DFT results

CaRuF₆ (R3̄, #148) by r2SCAN => band-gap shift per unit pressure 0.0 meV/GPa, calculated dE_g/d ln V 0.00 eV, calculated hydrostatic deformation potential of the lowest direct gap (dE/d ln V) 0.09 eV, logarithmic volume derivative of the magnetic moment 0.01, inverse volume compressibility 10.1 GPa